Computed values

r²SCAN run on InGaZnO4 (space group P2/m), complex formed by Sn substituting for In and a Ga-site vacancy, ordered mixed crystal (remark: v_Ga can rearrange into a lower defect) finished: binding energy (positive if they attract) (Sn_In(+1) + v_Ga(-3) → Sn_In–v_Ga(-2)) = 1.04 eV
r²SCAN run on Y3Mg2Ir2PtZn(010) surface (space group Amm2), Y-terminated, with Ir beneath finished: outer atoms move out from slab middle (Y) = -0.11 Å